DFT results

HSE06 ΔSCF on r²SCAN+rVV10 geometries run on hydroxylated β-Ga2O3(010), with 5.8 terminal OH and 5.8 bridging OH per nm², Ga atom (in CH3Ga; bonded to C, and to 4 O of the surface) of the adsorbed product of the step O-H* + O-GaMe2* → (O)2GaMe* + CH4 (earlier: GaMe3 binds at O-H and loses Me as CH4), coverage 0.73 per nm² (remark: its lab check passed, but had no case like this; its calibration, in a metal, may not carry over; the product may have lower forms) finished: core-level Ga 2p3/2 binding energy (from the vacuum level of the adsorbate-free surface, calibrated to one measured line) = 1122.27 eV